crystal, system, method, remark, result
antipolar Pbca ZrO2 (201) slab in vacuum (8 cation layers), "orientation given for a 10.1 × 5.3 × 5.1 Å bulk cell, each surface carrying 3 adsorbed H2O per 75 Å²", r2SCAN+rVV10, not checked against measurements, "effective coordination number (ECoN) of cation layer 1, counted from the surface (average of the two surfaces) 5.9; effective coordination number (ECoN) of cation layer 2, counted from the surface (average of the two surfaces) 6.8; effective coordination number (ECoN) of cation layer 3, counted from the surface (average of the two surfaces) 6.8; effective coordination number (ECoN) of cation layer 4, counted from the surface (average of the two surfaces) 6.8"
a free-standing (100) film of 2 cation layers cut from polar orthorhombic (Pca21) HfO2, "polar axis c, in-plane lattice relaxed, with areas as cut, bare", r2SCAN+rVV10, "not checked against measurements; the film left that phase as it relaxed, and what it became depends on the search", "effective coordination number (ECoN) of cation layer 1, counted from the surface (average of the two surfaces) 4.9"
unsupported (101) nanosheet comprising 3 cationic layers of orthorhombic Pca21-Hf0.5Zr0.5O2, "bulk polarization along c, layer-by-layer Hf/Zr ordering, no adsorbates, face labels follow the as-cut polarization", r2SCAN+rVV10, "not checked against measurements; the film left that phase as it relaxed, and what it became depends on the search", ECN of cation layer 1 from the P+ surface 4.8; ECN of cation layer 2 from the P+ surface 5.8; ECN of cation layer 3 from the P+ surface 4.8
freestanding (001)-oriented brookite (Pbca) TiO2 film 6 cation layers thick, "orientation given for a 9.2 × 5.4 × 5.1 Å bulk cell, each surface carrying 1 adsorbed NH3 per 50 Å²", r2SCAN+rVV10, not checked against measurements, "effective coordination number (ECoN) of cation layer 1, counted from the surface (average of the two surfaces) 4.4; effective coordination number (ECoN) of cation layer 2, counted from the surface (average of the two surfaces) 5.7; effective coordination number (ECoN) of cation layer 3, counted from the surface (average of the two surfaces) 5.7"
"a free-standing (01-12) film of 8 cation layers cut from α (corundum, R-3c) Al2O3", "indexed on a 4.8 × 4.8 × 13.0 Å cell, with 1 HF taken up on each face per 24 Å² cell", r2SCAN+rVV10, not checked against measurements, "effective coordination number (ECoN) of cation layer 1, counted from the surface (average of the two surfaces) 5.0; effective coordination number (ECoN) of cation layer 2, counted from the surface (average of the two surfaces) 5.7; effective coordination number (ECoN) of cation layer 3, counted from the surface (average of the two surfaces) 5.8; effective coordination number (ECoN) of cation layer 4, counted from the surface (average of the two surfaces) 5.8"